DFT results

According to r2SCAN, a neutral vacancy on the oxygen sublattice (next to 2 Fe and 1 Hf) in HfFe2PbO6 (space group Amm2) (30-atom supercell, referenced to the pure elements) (remark: not the ground state; doubtful: it includes the strain energy of another functional's geometry) has a defect formation energy of 4.6 eV. At the LDA level, a neutral Ta vacancy (6-fold site) in Ta3InB2 (space group P63/mmc) (36-atom cell, from the pure elements) (remark: doubtful: it includes the strain energy of another functional's geometry) shows a defect formation energy of 8.0 eV. At the rev-vdW-DF2 level, a neutral tin-on-magnesium antisite (14-fold site) in Sn2Mg6Ba (space group P4/mmm) (36-atom supercell, referenced to the pure elements) (remark: doubtful: it includes the strain energy of another functional's geometry) shows a defect formation energy of -0.2 eV. According to PBEsol, a neutral vacancy on the oxygen sublattice in PtRuBaO6 (space group P312) (27-atom supercell, referenced to the pure elements) (remark: doubtful) has a defect formation energy of 2.2 eV. According to HSE06, a neutral vacancy on the gallium sublattice in Al2GaY (space group P4/mmm) (32-atom supercell, referenced to the pure elements) (remark: doubtful: it includes the strain energy of another functional's geometry) has a defect formation energy of 1.6 eV. At the rMS-RPBEl level, a neutral vacancy on the indium sublattice (site 5 of 5) in GaIn5P2Sb4 (space group Pmm2) (24-atom supercell, referenced to the pure elements) (remark: doubtful: it includes the strain energy of another functional's geometry) shows a defect formation energy of 2.5 eV. At the r2SCAN+D3(BJ) level, a neutral rhodium-on-zinc antisite in Zn4Pt2Rh (space group I4/mmm) (28-atom supercell, referenced to the pure elements) shows a defect formation energy of 1.7 eV. At the HSE06 level, a neutral vacancy on the titanium sublattice (site 1 of 2) in IrTi3 (space group Immm) (supercell size: 36 atoms, chemical potential limit: Ti-rich) (remark: doubtful: it includes the strain energy of another functional's geometry) shows a defect formation energy of 3.7 eV. At the r2SCAN level, a neutral In vacancy (site 1 of 2) in ScInGaN3 (space group C2) (36-atom cell, from the pure elements) shows a defect formation energy of 5.0 eV. At the r2SCAN+D3(BJ)-ATM level, a neutral vacancy on the ruthenium sublattice in Al3RhRu2 (space group P-3m1) (36-atom supercell, referenced to the pure elements) shows a defect formation energy of 1.6 eV. According to PET-OMat-S (machine-learned potential), a neutral vacancy on the barium sublattice in AuBa2N2 (space group P-1) (30-atom supercell, referenced to the pure elements) has a defect formation energy of 2.4 eV. At the PET-OMAD-S (machine-learned potential) level, a neutral lanthanum-on-palladium antisite (site 2 of 3) in InZn3Pd4La2 (space group P-4m2) (30-atom supercell, referenced to the pure elements) (remark: doubtful: it relaxed to a cell whose proportions differ from the given one's by over 8%) shows a defect formation energy of 1.1 eV. According to WC, a neutral vacancy on the tellurium sublattice (next to 5 Pb and 1 Sr) in Pb3SrTe4 (space group Cmmm) (32-atom supercell, referenced to the pure elements) (remark: doubtful: it includes the strain energy of another functional's geometry) has a defect formation energy of 2.6 eV. At the r2SCAN+rVV10 level, a neutral In-on-Au antisite in Pd2Au3AgIn3 (space group P-62m) (27-atom cell, from the pure elements) (remark: doubtful) shows a defect formation energy of -0.1 eV. At the SevenNet-0 (machine-learned potential) level, a neutral vacancy on the oxygen sublattice (next to 1 Cd, 1 Ga and 2 In) in GaInCdO4 (space group Cm) (28-atom supercell, referenced to the pure elements) shows a defect formation energy of 3.0 eV. At the r2SCAN-L level, a neutral vacancy on the antimony sublattice (4-fold site) in SnIr4Sr2Sb3 (space group P-4m2) (30-atom supercell, referenced to the pure elements) (remark: doubtful: it includes the strain energy of another functional's geometry) shows a defect formation energy of 2.3 eV. At the HSE06 level, a neutral gold-on-palladium antisite in Sn4AuPd2 (space group R-3m) (28-atom supercell, referenced to the pure elements) (remark: doubtful: it includes the strain energy of another functional's geometry) shows a defect formation energy of 1.1 eV. According to optB88-vdW, a neutral Si-on-Sn antisite (next to 1 Ge, 1 Si and 2 Sn) in Sn5Ge4Si3 (space group Cm) (36-atom cell, from the pure elements) (remark: doubtful: it includes the strain energy of another functional's geometry) has a defect formation energy of -0.5 eV. According to AM05, a neutral vacancy on the silicon sublattice (site 4 of 5) in ordered Sn0.5Si2.5Ge2C (space group P1) (24-atom supercell, referenced to the pure elements) (remark: doubtful: it includes the strain energy of another functional's geometry) has a defect formation energy of -0.5 eV. According to PBEsol, a neutral O interstitial in Co3NiAl4 (space group P4/mmm) (32-atom cell, from the pure elements) has a defect formation energy of -0.1 eV. According to r2SCAN+rVV10+SOC, a neutral vacancy on the titanium sublattice (next to 6 Ge, 3 Ni and 1 Pt) in NiPt2Ti3Ge3 (space group P3m1) (36-atom supercell, referenced to the pure elements) has a defect formation energy of 4.8 eV. According to PBEsol, a neutral nickel-on-copper antisite in CuNiSrSi (space group P-6m2) (32-atom supercell, referenced to the pure elements) has a defect formation energy of -0.4 eV. At the PBEsol level, a neutral In interstitial in In2AlAs3 (space group P63mc) (36-atom cell, from the pure elements) (remark: doubtful) shows a defect formation energy of 2.2 eV. According to PET-OMat-S (machine-learned potential), a neutral silicon-on-cobalt antisite in AlCo2Si (space group Fm-3m) (32-atom supercell, referenced to the pure elements) has a defect formation energy of 2.8 eV. At the PBEsol level, a neutral vacancy on the thallium sublattice in TaTlFr2O4 (space group Imm2) (32-atom supercell, referenced to the pure elements) (remark: doubtful: the cell isn't fully relaxed) shows a defect formation energy of 1.7 eV. According to vdW-DF2, a neutral Ca-on-La antisite in BaCa2LaNi (space group P4/mmm) (30-atom cell, from the pure elements) has a defect formation energy of 0.1 eV. According to r2SCAN, neutral hydrogen at an interstitial site in Ga6NAs4Sb (space group Cm) (36-atom supercell, referenced to the pure elements) has a defect formation energy of -0.5 eV. At the PBEsol level, a neutral Zn vacancy in Ti4ZnGe7 (space group I-4m2) (48-atom cell, from the pure elements) shows a defect formation energy of 1.4 eV. According to PBEsol, a neutral Y-on-Au antisite (next to 6 Au and 8 Y) in Y4Au5In (space group P4/mmm) (40-atom cell, from the pure elements) has a defect formation energy of 2.6 eV. At the r2SCAN level, a neutral vacancy on the indium sublattice in BiAu2In (space group Pmmn) (32-atom supercell, referenced to the pure elements) shows a defect formation energy of 1.6 eV. According to r2SCAN, a neutral vacancy on the palladium sublattice (next to 12 Pd) in Pd7Ge (space group Fm-3m) (supercell size: 32 atoms, chemical potential limit: Pd-rich) has a defect formation energy of 1.2 eV. At the vdW-DF-C09 level, a neutral indium-on-gold antisite in In4Au3 (space group I-43d) (supercell size: 28 atoms, chemical potential limit: Au-rich) (remark: doubtful: it includes the strain energy of another functional's geometry) shows a defect formation energy of 0.8 eV.